Computed values

LAK on r²SCAN geometries gives an O atom (bonded to 3 Ga; 3.72 Å from the defect) at an O vacancy holding one H (charge -1; as H on metal; the missing O was bonded to 3 Ga; nearest metals Ga at 1.6 Å, Ga at 1.9 Å, Ga at 2.1 Å, Ga at 3.2 Å and Ga at 3.4 Å) in Ga2O3 in the amorphous phase (remark: such values missed their lab check; a learned potential made the glass; metals trap two of the electrons) a C_Q(¹⁷O) of 5.25 MHz.
RPBE on r²SCAN geometries predicts that vacancy-assisted magnesium migration in MoSi2 (moly disilicide) (I4/mmm) (on Si's site, paired with a vacancy of Si) (remark: the same calculation in r2SCAN missed its lab check; may not be converged with the cell's size) has a Q at fixed vacancy concentration of 0.85 eV.
HSE06 on r²SCAN geometries gives a Ga atom (bonded to 4 O; 2.88 Å from the defect) at an O vacancy holding two H (charge +2; as one H on metal and a hydroxyl; the missing O was bonded to 2 In and 1 Zn; nearest metals In at 1.8 Å, Zn at 2.5 Å, Zn at 2.7 Å, In at 2.8 Å and Zn at 3.2 Å) in a-InGaZnO (In:Ga:Zn = 2:1:2) (remark: such values missed their lab check; a learned potential made the glass; the structure isn't a minimum in HSE06; includes a lasting rearrangement of the glass) a gallium-71 quadrupolar coupling C_Q of -9.5 MHz.
r²SCAN predicts that CdS (cadmium monosulfide) (F-43m) (in tension along [110], other stresses relaxed) has a strain energy at 15% tensile strain of 66.5 meV atom⁻¹, a strain energy at 17.5% tensile strain of 84.5 meV atom⁻¹, a strain energy at 20% tensile strain of 102.1 meV atom⁻¹ and a strain energy at 22.5% tensile strain of 117.7 meV atom⁻¹.